At the r²SCAN level, Au at the coincidence interface of Mo(110) with N-terminated TiN(111) (most stable site, one solute atom per 0.98 nm², matched at 14:13 surface cells, rotated by 0.8°, TiN strained by 0.2% and -2.7%) (remark: an idealized interface, with no sites tried inside the TiN) shows a shortest Au–Mo interatomic distance involving the solute of 2.74 Å, a shortest Au–N interatomic distance involving the solute of 3.51 Å, an atoms-in-molecules (AIM) charge of the Au solute atom of -1.17 e and a Voronoi volume of the Au solute of 16.5 Å³.
At the ωB97X-D3(BJ) level, gaseous SbH2(NEt2)⁺ (doublet, cation of: (diethylamido)dihydridoantimony) (remark: the ion is at best metastable) shows a center-to-ligand Sb-H separation of 1.697 Å, a Sb–N separation of 2.122 Å, a H-Sb-H bond angle of 93 deg, a smallest ∠(H–Sb–N) of 89 deg and a θ_max(H–Sb–N) of 90 deg.
At the ωB97M-V/SMD//B3LYP-D4 level, Si–C bond scission by water in the low-k SiOCH cluster model Si(OH)3–CH3 under aqueous conditions (no further explicit waters, etchant at 1 mol/L, an alternative to the lowest path found, dissociative path) (remark: this method missed its lab check) shows a free energy of activation ΔG_act (25 °C, max. rise from reactants or any prior minimum) of 228.0 kJ mol⁻¹.
According to HSE06 (partly with r2SCAN force constants) + T-matrix and Boltzmann transport, substitutional Mn in silicon (Si) (q = +1, 2 unpaired spins, without phonon-carrier scattering) (remark: the same calculation in r2SCAN missed its lab check on dopants that give free carriers; leaves out scattering by the defect's spin or reorientation; from a small supercell, whose images affect the defect strongly) has a kL (300 K, defect conc. 1e17 cm⁻³) of 173 W/(m·K), a lattice thermal conductivity κL (300 K, 1e18 defects/cm³) of 168 W/(m·K), a phononic thermal conductivity at room temperature with 1 × 10¹⁹ defects per cubic centimetre of 140 W/(m·K) and a phonon thermal conductivity at room temperature and a defect density of 1 × 10²⁰ cm⁻³ of 76.5 W/(m·K).